DFT results

* Hg2PBrCl (space group C2/m): r2SCAN+rVV10 effective hole mass along a direction 14° from the a axis 0.60 mₑ, m_h* (∥ b) 1.1 mₑ, effective mass of holes at 14° to the ab-plane normal 1.6 mₑ
* ZrSc (space group Pnma): r2SCAN density of states at the Fermi level 1.06 per eV per atom